r2SCAN+rVV10 predicts that RuCp2 adsorbed on Ge(110), with one H on each top Ge atom (adsorbed as the whole molecule, 0.74 per square nanometre) has a shortest non-bonded adsorbate Ru to surface H distance of 3.39 Å.